Computed values

When a S substitutional on As paired with H at an interstitial site (S_As–H_i) in gallium(III) arsenide (GaAs) (charge +1, spin 1/2, about C3v symmetry, nucleus: As with 4 Ga at 2.44 to 2.45 Å, 8.52 Å from the atom with the most spin, mean of 3 alike) is calculated with HSE06 (remark: this charge is never the stable one; the isotropic part lacks core polarization; in a test radical the isotropic part was over 25% off the all-electron value), the isotropic hyperfine coupling to arsenic-75 is 21.8 MHz and the axial hyperfine interaction parameter b for ⁷⁵As (where A∥ = a + 2b) is 4.55 MHz.